DFT results

Crystal; Space group; Method; Result
Ge1 Na2 Sn4 Zn1; #122; r2SCAN meta-GGA; "density 5.13 g cm⁻³; energy above the convex hull of competing phases -2 meV/atom; cohesive energy per atom 2.73 eV/atom"
Co4 Fe3 Sc1; #229; r2SCAN meta-GGA; mean atomic volume 12.2 Å3/atom